Simulation summary

Calculations on the elementary step SiClI* → SiCl* + I* on the Ru/Si-terminated (110) surface of RuSi in the CsCl structure type with harmonic transition-state theory on r²SCAN+rVV10//rev-vdW-DF2 (remark: the same calculation in rev-vdW-DF2 missed its lab check on barriers) yield a 200 °C forward rate constant, log10(k/s⁻¹) of 11.9, a 300 °C forward rate constant, log10(k/s⁻¹) of 12.0, a 400 °C forward rate constant, log10(k/s⁻¹) of 12.0 and a common logarithm of the rate constant of the back reaction in s⁻¹ per site, at 300 °C and unit coverages of 7.8. With transition-state theory on rev-vdW-DF2//r²SCAN+rVV10, we obtain for MoCl5 adsorbed on a full inhibitor layer of acetylacetone (enol) (bound by Hacac + OH* → C5H7O2* + H2O; 2.0 per nm²) on amorphous TiO₂ film surface with an areal OH density of 4.1/nm² (cell footprint 1.46 nm²) (remark: not checked against measurements; one patch of a glass that a learned potential made; with estimated vibrations) an activation energy for molecular desorption from the Arrhenius equation at 400 °C of 0.60 eV, a log10[k_des,mol (s⁻¹)] at 250 °C of 10.7, a log10[k_des,mol (s⁻¹)] at 400 °C of 12.1 and a log10[k_des,mol (s⁻¹)] at 550 °C of 12.9. With r²SCAN + SOC + Boltzmann transport with a constant mean free path, we obtain for SnCu₂Li [P6₃/mmc] (relaxed using the r2SCAN functional) (remark: not checked against measurements) a three-axis average of the transverse orbital MR at a field-mean free path product of 100 T nm of 1.5 %, a three-axis average of the transverse orbital MR at a field-mean free path product of 1000 T nm of 29 %, an orbital Δρ∥/ρ0 averaged over three axes at Bℓ = 100 T·nm of 0.32 % and an orbital Δρ∥/ρ0 averaged over three axes at Bℓ = 1000 T·nm of 5.7 %. Calculations on the CsCl-type NiAl(110) / CsCl-type RhAl(110) junction (bottom-up, ≤ 2% lattice strain, aligned close-packed directions) with r²SCAN + Landauer transport (remark: this method missed its lab check on sharp joins of pure metals; an idealized interface) yield a specific resistance of 2.29 fΩ m², a mode-averaged reflection probability of electrons injected from the bottom NiAl electrode of 74.7 %, a R̄ (incident from the upper RhAl) of 41.6 % and an area-normalised Landauer conductance, G/A of 0.2541 ×10¹⁵ S/m².